With r2SCAN meta-GGA, we obtain for K3Mg4Ga4(NO)F24·H2O in P1 a net magnetic moment μ of 0.00 μ_B/atom.
With r2SCAN meta-GGA, we obtain for Cs5AgS2 in P21/c a modulus of elasticity in shear of 5 GPa and a modulus of elasticity in tension of 12 GPa.
Calculations on Sr2TiVN4(001) surface in P4mm with r2SCAN meta-GGA (remark: may be polar) yield a surface energy per unit area of 0.71 J m-2.
With HSE06 hybrid DFT, we obtain for Ba4Mn2TiSbO11 in I4_1md a calculated band gap Eg of 1.50 eV.